Q: What does r2SCAN+rVV10 give for Ta2NbSe4S2 (space group P3m1, no. 156)?
A: The volume magnetization μ_0M is 0.14 T and the electron spin polarisation at ε_F is -44 %.

Q: What does r²SCAN give for CsNpF6 (space group R-3, no. 148)?
A: The E above hull is 0.0 meV atom⁻¹, the cohesive energy per atom is 4.84 eV per atom, the volumetric mass density is 5.23 g/cc and the formation energy with SOC is -3.579 eV per atom.